monoclinic RhCr2Ag2S6 (C2/m, no. 12) was studied in r2SCAN meta-GGA, where its mean on-site interatomic force constant (IFC) for Ag equals 81 N/m, its mean on-site interatomic force constant (IFC) for Cr equals 165 N/m, its mean on-site interatomic force constant (IFC) for Rh equals 257 N/m and its mean on-site interatomic force constant (IFC) for S equals 159 N/m.

orthorhombic Au3Rb5O2 (Pbam, no. 55) was studied in r2SCAN+rVV10, where its mean on-site interatomic force constant (IFC) for Rb equals 35 N/m, its mean on-site interatomic force constant (IFC) for Au equals 81 N/m and its mean on-site interatomic force constant (IFC) for O equals 131 N/m.

Within r2SCAN meta-GGA, ZnAlF5·2H2O (Imma) is found to have a mean on-site interatomic force constant (IFC) for Zn of 171 N/m, a mean on-site interatomic force constant (IFC) for Al of 383 N/m, a mean on-site interatomic force constant (IFC) for O of 604 N/m, a mean on-site interatomic force constant (IFC) for H of 277 N/m and a mean on-site interatomic force constant (IFC) for F of 145 N/m.

chalcopyrite ZnGeSb2 was studied in r2SCAN+rVV10, where its mean on-site interatomic force constant (IFC) for Zn equals 99 N/m, its mean on-site interatomic force constant (IFC) for Ge equals 154 N/m and its mean on-site interatomic force constant (IFC) for Sb equals 147 N/m.